Computed values

Ti2TaC2 in No. 15, Mn_i defect by r2SCAN -> single-atom manganese binding energy in the host -3.17 eV, change in cell volume induced by one extra manganese atom 9.4 Å3, Δμ_tot of the cell upon incorporation of a single Mn atom 1.78 μ_B
ordered InAs0.75P0.25 in No. 25, Mn_i defect by r²SCAN+rVV10 (remark: with one In atom pushed out of its site, may include the filling of a band, with the framework broken) -> single-atom manganese binding energy in the host -2.12 eV
monoclinic Ga2S3 in No. 9, Mn_i defect by r2SCAN (remark: may include the filling of a band) -> single-atom manganese binding energy in the host -1.77 eV
Y2(CN2)3 in C2/m, interstitial Mn by r2SCAN (remark: may include the filling of a band) -> single-atom manganese binding energy in the host -2.94 eV